crystal, system, functional, remark, result
amorphous InGaZnO_x (In/Ga/Zn molar ratio 2/3/1), "O atom (bonded to 2 In and 1 Ga; 3.32 Å from the defect) at an O vacancy (charge +2; the missing O was bonded to 2 In and 1 Ga; nearest metals In at 1.7 Å, Ga at 2.1 Å, In at 2.5 Å, Ga at 2.8 Å and Zn at 3.0 Å)", DFT (r2SCAN), "not checked against measurements; a learned potential made the glass; includes a lasting rearrangement of the glass; without the cell's charged background, about 0.2 eV higher per unit of positive charge; with the core hole its sign may differ", O 1s XPS binding energy shift (initial-state approximation) referenced to the mean of all O sites in the defect-free film -0.39 eV; initial-state O 1s core-level binding energy shift relative to the same atom in the defect-free structure -0.13 eV
"indium gallium oxide (amorphous, 1 In per 5 Ga)", "O atom (bonded to 3 Ga; 2.82 Å from the defect) at interstitial H (charge -1; as a hydroxyl; nearest metals Ga at 2.5 Å, Ga at 2.5 Å, Ga at 2.6 Å, Ga at 2.6 Å and Ga at 2.9 Å)", DFT (r2SCAN), "not checked against measurements; a learned potential made the glass; metals trap two of the electrons, and in HSE06 such forms are almost never as stable as charge +1; includes a lasting rearrangement of the glass; without the cell's charged background, about 0.2 eV higher per unit of positive charge; with the core hole its sign may differ", O 1s XPS binding energy shift (initial-state approximation) referenced to the mean of all O sites in the defect-free film 0.06 eV; initial-state O 1s core-level binding energy shift relative to the same atom in the defect-free structure -0.10 eV
amorphous In-Ga-Zn oxide (In:Ga:Zn = 1:2:1), "O atom (bonded to 3 Ga; 3.01 Å from the defect) at an O vacancy (charge 0; the missing O was bonded to 1 In, 1 Ga and 1 Zn; nearest metals In at 1.3 Å, Ga at 1.7 Å, Zn at 3.2 Å, In at 3.4 Å and Zn at 3.5 Å)", DFT (r2SCAN), not checked against measurements; a learned potential made the glass; includes a lasting rearrangement of the glass; with the core hole its sign may differ, O 1s XPS binding energy shift (initial-state approximation) referenced to the mean of all O sites in the defect-free film 0.77 eV; initial-state O 1s core-level binding energy shift relative to the same atom in the defect-free structure -0.31 eV
"gallium zinc oxide (amorphous, 1 Ga per 5 Zn)", "O atom (bonded to 1 Ga and 3 Zn; 3.31 Å from the defect) at an O vacancy (charge +2; the missing O was bonded to 4 Zn; nearest metals Zn at 2.1 Å, Zn at 2.4 Å, Zn at 2.5 Å, Zn at 2.5 Å and Zn at 3.0 Å)", DFT (r2SCAN), "not checked against measurements; a learned potential made the glass; without the cell's charged background, about 0.2 eV higher per unit of positive charge; with the core hole its sign may differ", O 1s XPS binding energy shift (initial-state approximation) referenced to the mean of all O sites in the defect-free film 0.28 eV; initial-state O 1s core-level binding energy shift relative to the same atom in the defect-free structure 0.14 eV
amorphous In-Ga-Zn oxide (In:Ga:Zn = 5:1:3), "O atom (bonded to 1 Ga and 3 Zn; 3.07 Å from the defect) at an O vacancy holding one H (charge -1; as H on metal; the missing O was bonded to 1 In, 1 Ga and 1 Zn; nearest metals Zn at 1.5 Å, In at 2.1 Å, Ga at 2.5 Å, Zn at 3.3 Å and Zn at 3.4 Å)", DFT (r2SCAN), "not checked against measurements; a learned potential made the glass; it may ionize in a larger cell; metals trap two of the electrons, and in HSE06 such forms are almost never as stable as charge +1; without the cell's charged background, about 0.2 eV higher per unit of positive charge; with the core hole its sign may differ", O 1s XPS binding energy shift (initial-state approximation) referenced to the mean of all O sites in the defect-free film 0.38 eV; initial-state O 1s core-level binding energy shift relative to the same atom in the defect-free structure 0.04 eV
amorphous InGaZnO_x (In/Ga/Zn molar ratio 1/4/1), "O atom (bonded to 3 Ga and 1 Zn; 3.63 Å from the defect) at an O vacancy (charge +2; the missing O was bonded to 1 In and 3 Ga; nearest metals Ga at 2.1 Å, Ga at 2.2 Å, Ga at 2.3 Å, In at 2.5 Å and Ga at 3.1 Å)", DFT (r2SCAN), "not checked against measurements; a learned potential made the glass; includes a lasting rearrangement of the glass; without the cell's charged background, about 0.2 eV higher per unit of positive charge; with the core hole its sign may differ", O 1s XPS binding energy shift (initial-state approximation) referenced to the mean of all O sites in the defect-free film 0.37 eV; initial-state O 1s core-level binding energy shift relative to the same atom in the defect-free structure 0.04 eV
amorphous InGaZnO₄, "O atom (bonded to 3 In and 1 Ga; 3.38 Å from the defect) at an O vacancy holding one H (charge -1; as H on metal; the missing O was bonded to 1 In, 2 Ga and 1 Zn; nearest metals Ga at 1.5 Å, Zn at 1.7 Å, In at 2.4 Å, Ga at 2.5 Å and Ga at 2.9 Å)", DFT (r2SCAN), "not checked against measurements; a learned potential made the glass; it may ionize in a larger cell; metals trap two of the electrons, and in HSE06 such forms are almost never as stable as charge +1; without the cell's charged background, about 0.2 eV higher per unit of positive charge; with the core hole its sign may differ", O 1s XPS binding energy shift (initial-state approximation) referenced to the mean of all O sites in the defect-free film -0.11 eV; initial-state O 1s core-level binding energy shift relative to the same atom in the defect-free structure 0.06 eV
amorphous In-Ga-Zn oxide (In:Ga:Zn = 10:1:1), "O atom (bonded to 4 In; 3.61 Å from the defect) at interstitial H (charge -1; as a hydroxyl; nearest metals In at 2.7 Å, In at 2.8 Å, In at 2.8 Å, In at 3.0 Å and In at 3.0 Å)", DFT (r2SCAN), "not checked against measurements; a learned potential made the glass; metals trap two of the electrons, and in HSE06 such forms are almost never as stable as charge +1; includes a lasting rearrangement of the glass; without the cell's charged background, about 0.2 eV higher per unit of positive charge; with the core hole its sign may differ", O 1s XPS binding energy shift (initial-state approximation) referenced to the mean of all O sites in the defect-free film 0.25 eV; initial-state O 1s core-level binding energy shift relative to the same atom in the defect-free structure -0.19 eV
amorphous InGaZnO_x (In/Ga/Zn molar ratio 2/1/2), "O atom (bonded to 2 Ga and 2 Zn; 3.99 Å from the defect) at interstitial H (charge -1; as H on metal; nearest metals Zn at 1.6 Å, In at 1.9 Å, Ga at 3.4 Å, Zn at 3.5 Å and Zn at 3.5 Å)", DFT (r2SCAN), "not checked against measurements; a learned potential made the glass; usually not the lowest form at this charge; without the cell's charged background, about 0.2 eV higher per unit of positive charge; with the core hole its sign may differ", O 1s XPS binding energy shift (initial-state approximation) referenced to the mean of all O sites in the defect-free film -0.32 eV; initial-state O 1s core-level binding energy shift relative to the same atom in the defect-free structure 0.08 eV
amorphous In-Ga-Zn oxide (In:Ga:Zn = 1:3:6), "O atom (bonded to 2 Ga and 2 Zn; 3.87 Å from the defect) at an O vacancy holding one H (charge +1; as H on metal; the missing O was bonded to 1 Ga and 2 Zn; nearest metals Zn at 1.8 Å, Ga at 1.8 Å, Ga at 2.8 Å, Zn at 2.9 Å and Zn at 3.4 Å)", DFT (r2SCAN), "not checked against measurements; a learned potential made the glass; without the cell's charged background, about 0.2 eV higher per unit of positive charge; with the core hole its sign may differ", O 1s XPS binding energy shift (initial-state approximation) referenced to the mean of all O sites in the defect-free film 1.09 eV; initial-state O 1s core-level binding energy shift relative to the same atom in the defect-free structure 0.04 eV
amorphous Ga-Zn oxide (Ga:Zn = 5:1), "O atom (bonded to 3 Ga; to 3 Ga and 1 Zn without the defect; 2.77 Å from the defect) at an O vacancy with one H 3.9 Å away (charge +1; as H on metal; the missing O was bonded to 3 Ga; the metals nearest to the vacant site are Ga at 1.8 Å, Ga at 2.1 Å, Ga at 2.4 Å, Ga at 2.9 Å and Ga at 3.2 Å)", DFT (r2SCAN), "not checked against measurements; a learned potential made the glass; without the cell's charged background, about 0.2 eV higher per unit of positive charge; with the core hole its sign may differ", O 1s XPS binding energy shift (initial-state approximation) referenced to the mean of all O sites in the defect-free film 0.51 eV; initial-state O 1s core-level binding energy shift relative to the same atom in the defect-free structure 0.43 eV
amorphous In-Ga oxide (In:Ga = 2:1), "O atom (bonded to 2 In and 2 Ga; 3.97 Å from the defect) at an O vacancy (charge 0; the missing O was bonded to 1 In and 2 Ga; nearest metals Ga at 1.5 Å, In at 2.1 Å, Ga at 2.1 Å, In at 3.0 Å and In at 3.5 Å)", DFT (r2SCAN), not checked against measurements; a learned potential made the glass; with the core hole its sign may differ, O 1s XPS binding energy shift (initial-state approximation) referenced to the mean of all O sites in the defect-free film 0.07 eV; initial-state O 1s core-level binding energy shift relative to the same atom in the defect-free structure 0.11 eV
amorphous In-Ga oxide (In:Ga = 3:1), "O atom (bonded to 4 In; 3.66 Å from the defect) at interstitial H (charge +1; as a hydroxyl; nearest metals In at 2.4 Å, In at 2.4 Å, In at 2.8 Å, In at 2.9 Å and In at 2.9 Å)", DFT (r2SCAN), "not checked against measurements; a learned potential made the glass; without the cell's charged background, about 0.2 eV higher per unit of positive charge; with the core hole its sign may differ", O 1s XPS binding energy shift (initial-state approximation) referenced to the mean of all O sites in the defect-free film 0.45 eV; initial-state O 1s core-level binding energy shift relative to the same atom in the defect-free structure 0.31 eV
amorphous In-Zn oxide (In:Zn = 1:1), "O atom (bonded to 2 In and 2 Zn; 2.77 Å from the defect) at an O vacancy with one H 2.0 Å away (charge -1; as H on metal; the missing O was bonded to 1 In and 3 Zn; the metals nearest to the vacant site are In at 1.6 Å, Zn at 1.9 Å, Zn at 2.1 Å, Zn at 2.6 Å and Zn at 3.3 Å)", DFT (r2SCAN), "not checked against measurements; a learned potential made the glass; it may ionize in a larger cell; metals trap two of the electrons, and in HSE06 such forms are almost never as stable as charge +1; without the cell's charged background, about 0.2 eV higher per unit of positive charge; with the core hole its sign may differ", O 1s XPS binding energy shift (initial-state approximation) referenced to the mean of all O sites in the defect-free film -0.09 eV; initial-state O 1s core-level binding energy shift relative to the same atom in the defect-free structure 0.13 eV
amorphous Ga2O3, "O atom (bonded to 3 Ga; 2.73 Å from the defect) at an O vacancy holding one H (charge -1; as H on metal; the missing O was bonded to 3 Ga; nearest metals Ga at 1.9 Å, Ga at 1.9 Å, Ga at 2.0 Å, Ga at 2.6 Å and Ga at 3.2 Å)", DFT (r2SCAN), "not checked against measurements; a learned potential made the glass; metals trap two of the electrons; without the cell's charged background, about 0.2 eV higher per unit of positive charge; with the core hole its sign may differ", O 1s XPS binding energy shift (initial-state approximation) referenced to the mean of all O sites in the defect-free film 0.28 eV; initial-state O 1s core-level binding energy shift relative to the same atom in the defect-free structure -0.17 eV
amorphous In-Ga oxide (In:Ga = 1:2), "O atom (neighbours Ga at 1.79 Å (which has 4 O), Ga at 1.87 Å (4 O), Ga at 2.08 Å (5 O)), defect-free, quenched sample 4", DFT (r2SCAN), not checked against measurements; a learned potential made the glass, O 1s XPS binding energy shift (initial-state approximation) referenced to the mean of all O sites in the defect-free film -0.64 eV